Computed values

crystal & symmetry & system & functional & remark & result \\
\hline
gas-phase ligand-exchange reaction HfH3(CH3O) + BH3 → HfH4 + BH2OCH3 & - & - & ωB97X-D3(BJ) & - & reaction entropy at 298 K and 1 bar -8.5 J/(mol K); zero-point contribution to the reaction enthalpy 3.2 kJ/mol \\
beta-Ga2O3 & - & N_O–Cl_O, charge +1, spin 1/2, on the O site with 3 Ga at a mean 1.91 Å and the O site with 3 Ga at a mean 1.87 Å, about C1 symmetry, nucleus: Cl with 3 Ga at 2.28 to 2.41 Å, part of the defect, 3.15 Å from the atom with the most spin & DD-PBE0 on HSE06 geometries & the isotropic part lacks core polarization & isotropic ³⁵Cl hyperfine coupling a -0.01 MHz; axial ³⁵Cl hyperfine coupling b (A∥ = a + 2b) 1.33 MHz \\
alpha-Al2O3 & R-3c & Si on Al's site next to Si on Al's site, charge +1, spin 1/2, about C1 symmetry, nucleus: O with 1 Si at 1.73 Å and 3 Al at 1.89 to 2.07 Å, 1.73 Å from the atom with the most spin & DD-PBE0 on HSE06 geometries & this charge is never the stable one; the sign means little, as η is near 1 & quadrupole coupling eQVzz/h of ¹⁷O -2.99 MHz \\
amorphous indium-gallium oxide (1:2 In:Ga) & - & O atom (neighbours Ga at 1.85 Å (which has 4 O), Ga at 1.89 Å (4 O), Ga at 2.05 Å (5 O); 2.8 Å from the defect) at an O vacancy (charge +2; the missing O was bonded to 1 In and 2 Ga; nearest metals In at 2.1 Å, Ga at 2.2 Å, Ga at 2.4 Å, Ga at 3.0 Å and Ga at 3.7 Å) & LAK on r²SCAN geometries & such values missed their lab check; a learned potential made the glass; includes a lasting rearrangement of the glass & quadrupole coupling C_Q of ¹⁷O -6.10 MHz; field-gradient asymmetry η 0.76 \\
shorted capacitor of polar (Pca21) Hf0.5Zr0.5O2 (001) on Ti-ended TiN(111) and under RuAl(110) & - & 8 cation planes thick, ordered alloy, rock-salt TiN and CsCl-type RuAl strained to fit the film, abrupt single-domain model, polarization counted from cubic fluorite, polarized toward the top interface & RPBE on r²SCAN+rVV10 geometries & the same calculation in HSE06 missed its lab check & electron barrier (interface that the polarization points away from) 0.89 eV; electron barrier (interface that the polarization points toward) 1.67 eV; hole barrier (interface that the polarization points away from) 3.29 eV; hole barrier (interface that the polarization points toward) 2.51 eV \\
monoclinic HfO2 & - & H_i–Ta_Hf, in its lowest form at each charge & DD-r²SCAN & not checked against measurements & transition level above valence band (0/-1) 5.44 eV; pressure coefficient of the transition level's height above the valence band (0/-1) 26 meV/GPa; pressure coefficient of the transition level's depth below the conduction band (0/-1) -18 meV/GPa \\
a Ga vacancy near the interface of Si3N4 on the polar faces of Al0.25Ga0.75N & - & 3.2 Å into the Al0.25Ga0.75N from interface 1, the metal face, (0001), of Al0.25Ga0.75N against Si3N4, at a site bonded to 4 N & HSE & one site in one model; this method missed its lab check & isotropic N-14 hyperfine coupling of the atom with the most spin (charge state -1) 16.8 MHz \\
amorphous InGaZnO_x (In/Ga/Zn molar ratio 3/2/1) & - & O atom (bonded to 2 In, 1 Ga and 1 Zn; to 1 In, 1 Ga and 1 Zn without the defect; 2.73 Å from the defect) at an O vacancy (charge +2; the missing O was bonded to 1 In and 2 Ga; nearest metals Ga at 1.7 Å, In at 2.4 Å, Ga at 2.9 Å, Ga at 3.0 Å and In at 3.4 Å) & LAK on r²SCAN geometries & such values missed their lab check; a learned potential made the glass; includes a lasting rearrangement of the glass; the sign means little, as η is near 1 & quadrupole coupling C_Q of ¹⁷O 4.40 MHz \\
ZnSe (F-43m) with Br on 1.56% of the Se sites (3.4×10²⁰ cm⁻³) & - & periodic array of neutral dopants, at the undoped r2SCAN lattice, no spin-orbit coupling & TASK on r²SCAN geometries & not checked against measurements & Fermi level above the conduction band edge (undoped host with as many electrons in jellium) 0.770 eV \\
TiZrPb2O6 & #160 & substitutional vanadium impurity at the Ti site, with the pure elements as reservoirs & r²SCAN with HSE06 band edges & not checked against measurements & formation energy with Fermi level in mid gap 2.21 eV; most stable charge with Fermi level in mid gap 1 e \\
interstitial H near the Ge(001)/HfO2 interface & - & 5.3 Å into the Ge from interface 2, the lower (001) face of Ge against HfO2, bonded to 2 Ge at charge +1, bonded to 1 Ge at charge -1 & r²SCAN & one site in one model; a metastable level in HSE06; the same calculation in HSE06 missed its lab check & transition level above valence band of Ge (0/-1) 0.11 eV \\
aqueous [Ca(C2H5O7P2)(H2O)6]⁻ & - & distorted capped trigonal prismatic, singlet, ligand bound by 1 phosphoryl O, protonated at alcohol O and phosphoryl O; ligand, in any protonation state: 1-hydroxyethane-1,1-diphosphonate & ωB97M-V/SMD//B3LYP-D4 with no outer waters & - & HOMO energy -9.357 eV; LUMO energy (may be a diffuse state) 0.541 eV; continuum solvation energy -563.2 kJ/mol; dipole moment (about the center of mass) 25.85 D \\
an adatom of In on free-standing monolayer 1T-SnSe2 & - & - & dielectric-dependent range-separated hybrid r²SCAN & the defect holds the carrier little better than the perfect sheet does; such values missed their lab check & transition level above valence band (+2/+1) -0.08 eV; transition level below conduction band (+2/+1) 2.45 eV; transition level relative to the vacuum level (+2/+1) -7.13 eV \\
Mo(C6H6)2(ads) → Mo(C6H6)(ads) + C6H6(ads) on hexagonal MoSi2(10-11) (Si termination) & - & - & rev-vdW-DF2 & DFT didn't follow the whole path & Mo-C distance in the transition state (breaking bond) 2.30 Å; magnitude of the transition state's imaginary frequency (rigid slab) 185 cm-1; net Bader charge on the adsorbate in the transition state 0.51 e; zero-point correction to the forward barrier -0.04 eV \\
a single Os adatom on Rh(111) & - & - & r²SCAN+rVV10 & this method missed its lab check on barriers; functionals disagree on its spin; the slab's magnetism may be an artefact & hopping diffusion barrier in the easiest direction 0.232 eV \\
Mo3Al & Pm-3n & Y migration by the vacancy mechanism, on Mo's site, paired with a vacancy of Mo, rich limits set by the pure elements or spontaneous vacancies, ignoring other compounds & r²SCAN & this method missed its lab check; diffusion in real samples may be far faster & activation energy of diffusion with equilibrium vacancies (Mo-rich) 6.31 eV; activation energy of diffusion with equilibrium vacancies (Al-rich) 5.97 eV \\
the transition state of the gas-phase protolysis GeCl3NH2 + NH3 → GeCl2(NH2)2 + HCl & - & singlet path & ωB97X-D3(BJ) & - & Ge-Cl distance (breaking bond) 3.18 Å; Ge-Cl Mayer bond order (breaking bond) 0.20; H-N distance (breaking bond) 1.14 Å; H-N Mayer bond order (breaking bond) 0.64; Ge-N distance (forming bond) 1.91 Å; Ge-N Mayer bond order (forming bond) 0.84 \\
Mo(110), with half a layer of O in threefold hollows (2×1) & - & C atom (in C13H17HfO; bonded to 3 H and O) of reacted Hf(MeCp)2Me(OMe) (split into C13H17HfO (on Mo and O) and CH3 (on Mo)), coverage 0.55 per nm² & r²SCAN ΔSCF on r²SCAN+rVV10 geometries & not checked against measurements; other products may be lower & core-level C 1s binding-energy shift (relative to C bonded to 3 H and O in gaseous Hf(MeCp)2Me(OMe), after adding the adsorbate-free surface's work function) -0.46 eV; initial-state part of the C 1s shift (relative to C bonded to 3 H and O in gaseous Hf(MeCp)2Me(OMe), after adding the adsorbate-free surface's work function) 1.53 eV; final-state (screening) part of the C 1s shift (relative to C bonded to 3 H and O in gaseous Hf(MeCp)2Me(OMe), after adding the adsorbate-free surface's work function) -1.99 eV \\
argutite (GeO2) & - & V_O–Ga_Ge, charge 0, spin 1/2, about Cs symmetry, nucleus: O with 3 Ge at 1.86 to 1.91 Å, 1.91 Å from the atom with the most spin & DD-PBE0 on HSE06 geometries & this charge is never the stable one & isotropic ¹⁷O hyperfine coupling a -52.7 MHz; axial ¹⁷O hyperfine coupling b (A∥ = a + 2b) -7.95 MHz; quadrupole coupling eQVzz/h of ¹⁷O 8.03 MHz; net spin on the atom (in its Voronoi cell) 0.051 electrons \\
Si–H bond breaking in the silicon cluster model Si(SiH3)2F–H by the OH⁻ anion and N(CH3)4⁺ cation in aqueous solution & - & 3 further explicit waters, etchant at 1 mol/L, its parts already together, associative path & r²SCAN-D4/SMD//B3LYP-D4 & this method missed its lab check & Gibbs energy barrier at 25 °C (largest rise from the reactants or any minimum reached first) 30.7 kJ/mol; log10 of the Eyring rate per bond in s⁻¹ (25 °C, 1 mol/L of preassociated etchant) 7.4 \\
Co(iPr-dad)2 adsorbed on Si-terminated CoSi2(111) precovered with 6.1 Co per nm² & - & 1.49 nm² cell, iPr-dad: 1,4-diisopropyl-1,4-diazabutadiene & rev-vdW-DF2 & this method missed its lab check on clean surfaces & adsorption energy (negative if bound) -3.51 eV \\
gaseous TiH(NHMe)3 & - & name: hydridotris(methylamido)titanium & binary-encounter-Bethe (BEB) theory on G0W0 levels//ωB97X-D3(BJ) & not checked against measurements & peak total electron-impact ionization cross section 22.3 Å²; electron energy at the peak of the ionization cross section 74 eV \\
Ni3Si & #221 & diffusion of interstitial Br, at rest Br takes a site of Si and pushes that atom out, at the highest saddle for diffusion in three dimensions, Br next to 6 Ni and 1 Si, host Ni displaced off the lattice sites & r²SCAN & - & shortest Br-Ni distance 2.11 Å; shortest Br-Si distance 2.56 Å; distance of Br from the nearest ideal Ni site (a vacated one) 1.07 Å \\
bare rutile SnO2(110) & - & ordered monolayer of the phosphonic acid C2H7O3P (R-PO(OH)2 → RPO3H* + H*, R = ethyl, H* on a surface anion), 3.11 molecules per nm², 2 per cell & r²SCAN+rVV10 on rev-vdW-DF2 geometries & not checked against measurements; sensitive to the slab's thickness; a proton has passed between the heads, so the equation gives their average form & reaction energy per molecule (from the uncoated surface and the gas, negative if favourable) -3.81 eV \\